PBEsol predicts that the (041) surface plane of Al2B6Fe2Si (Cmmm) has a work function of 4.86 eV.
r2SCAN gives the (01-12) surface plane of Ca2Cu6Mg2Zn9 (R-3m) a work function of 3.69 eV.